Computed values

## LuBiO2Cl2 (space group P4mm, No. 99)
r2SCAN results
net moment: 0.00 μB per atom